Simulation summary

We ran r²SCAN on Zr4Co2N in Fd-3m and found that its bulk modulus is 153 GPa.
We ran a learned potential, on a structure that the potential relaxed and DFT didn't on Ba₂Nd₂Cd₂H in I-4 and found that its volume by a learned potential, on a structure that it relaxed and DFT didn't is 31.21 Å³ per atom, its formation energy by a learned potential, on a structure that it relaxed and DFT didn't is -0.280 eV per atom and its energy above rivals by a learned potential, on a structure that it relaxed and DFT didn't is 60 meV per atom.
When the (10-12) surface plane of ordered Ta₀.₅Nb₀.₅C in P6₃/mmc is calculated with r²SCAN, the work function is 4.67 eV.
We ran r²SCAN on the (1 0 0) surface plane of IrBi₂ in P2₁/c and found that its work function is 4.44 eV.
We ran r²SCAN+rVV10 on Rb3Lu2Sc7Te12 in C2/m and found that its surface energy of the lowest termination of the easiest face is 0.42 J/m² and its work function of the lowest termination of the easiest face is 0.88 eV.
We ran r²SCAN on LiCa₃SbO₆ in R-3c and found that its net moment is 0.00 μB per atom.
We ran r²SCAN on BaP₁₀ in Cmc2₁ and found that its net moment is 0.00 μB per atom.
When (H₃O)LiSO₄ in Pna2₁ is calculated with an optimally tuned hybrid, the computed band gap is 10.49 eV.